DFT results

C16H13NO5 (P-1, no. 2) / r²SCAN+rVV10 / mean electron mass: 4.80 m_e
Cu3Rh (Pm-3m, no. 221) / r2SCAN / absorption of a small sphere in water (400 to 700 nm): 17 μm²/μm³ / absorption of a small sphere in water (700 to 1350 nm): 4.3 μm²/μm³
NiMoHf2 (P4/mmm, no. 123) / r2SCAN / unscreened plasma energy of free electrons: 4.91 eV / least unscreened plasma energy over polarisations: 4.41 eV / lowest plasmon: 12.45 eV / plasmonic quality −ε1/ε2 at 633 nm: 0.05 / sunlight absorbed by an opaque piece: 40 % / daylight through a 10 nm film: 25 %
Ba5Ru2O11 (C2/c, no. 15), 99Ru Mössbauer spectrum / r2SCAN / isomer shift against Ru metal (Ru): 0.06 mm/s / quadrupole coupling (Ru): -0.11 mm/s / field gradient Vzz (Ru): -1.43 ×10²¹ V/m²